r2SCAN+rVV10 run on Mg2Zn2Te3Se (C2, #5) finished: bulk elastic modulus = 48 GPa
r2SCAN meta-GGA run on Y7ScO12 (C2/c, #15) finished: bulk elastic modulus = 151 GPa
r2SCAN meta-GGA run on Y2Pd4Zn3 (Cmce, #64) finished: bulk elastic modulus = 117 GPa
r2SCAN meta-GGA run on CaSn2O3 (Pnma, #62) finished: bulk elastic modulus = 44 GPa
r2SCAN meta-GGA run on HfVGe (I4/mmm) finished: bulk elastic modulus = 142 GPa
r2SCAN meta-GGA run on Ti4NiSb2 (I4/mcm, #140) finished: bulk elastic modulus = 97 GPa
r2SCAN meta-GGA run on FeCo14Ga (Cmmm) finished: bulk elastic modulus = 199 GPa
r2SCAN meta-GGA run on CaLaSn2 (Pmmn) finished: bulk elastic modulus = 50 GPa
r2SCAN meta-GGA run on Fe3Rh3Ge2 (Pmmm, #47) finished: bulk elastic modulus = 199 GPa
r2SCAN+rVV10 run on Co2PdTe6 (P-31m, #162) finished: bulk elastic modulus = 58 GPa
r2SCAN+rVV10 run on MgNb2O6 (Pbcn) finished: bulk elastic modulus = 154 GPa
r2SCAN+rVV10 run on CdZnSn2Sb4 (I-4, #82) finished: bulk elastic modulus = 47 GPa